When La-doped wurtzite AlN (25% of cations replaced), dopants in full columns along [0001] (no applied stress or strain, modeled with an Al36La12N48 cell) is calculated with PBEsol (remark: the same calculation in r2SCAN+rVV10 missed its lab check), the high-frequency dielectric constant perpendicular to the c axis is 6.23 and the high-frequency dielectric constant parallel to the c axis is 5.97.
When wurtzite-type AlN with lanthanum substituted on 33.3% of the cation sites ((0001) film, 0% biaxial strain, one Al32La16N48 SQS) is calculated with PBEsol (remark: the same calculation in r2SCAN+rVV10 missed its lab check), the high-frequency dielectric constant perpendicular to the c axis is 6.69 and the high-frequency dielectric constant parallel to the c axis is 6.64.
We ran HSE06 on (Zn, Zr)-codoped w-Al0.75Sc0.25N with Zn on 2.08% and Zr on 2.08% of cation sites (stress-free, Al34Sc12ZrZnN48 SQS supercell, one configuration) (remark: the same calculation in r2SCAN+rVV10 missed its lab check) and found that its high-frequency dielectric constant perpendicular to the c axis is 4.69 and its high-frequency dielectric constant parallel to the c axis is 4.89.
We ran PBEsol on (Mg, Ti)-codoped w-AlN with Mg on 16.7% and Ti on 16.7% of cation sites ((0001) film, +2% biaxial strain, one Al32Mg8Ti8N48 SQS) (remark: the same calculation in r2SCAN+rVV10 missed its lab check) and found that its high-frequency dielectric constant perpendicular to the c axis is 5.47 and its high-frequency dielectric constant parallel to the c axis is 5.91.
We ran LDA on wurtzite-type Ga0.75Sc0.25N with yttrium substituted on 2.08% of the cation sites (stress-free, Ga35Sc12YN48 SQS supercell, one configuration) (remark: the same calculation in r2SCAN+rVV10 missed its lab check) and found that its high-frequency dielectric constant perpendicular to the c axis is 6.11 and its high-frequency dielectric constant parallel to the c axis is 6.27.
We ran LDA on (Be, Si)-codoped w-GaN with Be on 16.7% and Si on 16.7% of cation sites (stress-free, Ga32Be8Si8N48 SQS supercell, one configuration) (remark: the same calculation in r2SCAN+rVV10 missed its lab check) and found that its high-frequency dielectric constant perpendicular to the c axis is 5.33 and its high-frequency dielectric constant parallel to the c axis is 5.52.
We ran LDA on B-doped wurtzite AlN (8.33% of cations replaced), dopants in full columns along [0001] (no applied stress or strain, modeled with an Al44B4N48 cell) (remark: the same calculation in r2SCAN+rVV10 missed its lab check) and found that its high-frequency dielectric constant perpendicular to the c axis is 4.53 and its high-frequency dielectric constant parallel to the c axis is 4.73.
We ran LDA on wurtzite-type GaN with scandium substituted on 25% of the cation sites ((0001) film, -2% biaxial strain, one Ga36Sc12N48 SQS) (remark: the same calculation in r2SCAN+rVV10 missed its lab check) and found that its high-frequency dielectric constant perpendicular to the c axis is 5.97 and its high-frequency dielectric constant parallel to the c axis is 6.21.
We ran PBEsol on (Mg, Ta)-codoped w-AlN with Mg on 16.7% and Ta on 8.33% of cation sites ((0001) film, +2% biaxial strain, one Al36Mg8Ta4N48 SQS) (remark: the same calculation in r2SCAN+rVV10 missed its lab check) and found that its high-frequency dielectric constant perpendicular to the c axis is 5.03 and its high-frequency dielectric constant parallel to the c axis is 5.35.
When Sc-doped wurtzite AlN with Sc on 41.7% of cation sites, filling adjacent (0001) planes one after another (no applied stress or strain, modeled with an Al28Sc20N48 cell) is calculated with r²SCAN+rVV10 (remark: this method missed its lab check), the high-frequency dielectric constant perpendicular to the c axis is 5.22 and the high-frequency dielectric constant parallel to the c axis is 5.22.
When wurtzite Al0.75Sc0.25N with Y on 8.33% of the cation sites ((0001) film at +3% biaxial strain, one quasi-random Al32Sc12Y4N48 cell) is calculated with LDA (remark: the same calculation in r2SCAN+rVV10 missed its lab check), the high-frequency dielectric constant perpendicular to the c axis is 5.51 and the high-frequency dielectric constant parallel to the c axis is 5.85.
We ran r²SCAN+rVV10 on wurtzite-type Ga0.75Sc0.25N with lanthanum substituted on 16.7% of the cation sites (stress-free, Ga28Sc12La8N48 SQS supercell, one configuration) (remark: this method missed its lab check) and found that its high-frequency dielectric constant perpendicular to the c axis is 6.39 and its high-frequency dielectric constant parallel to the c axis is 6.47.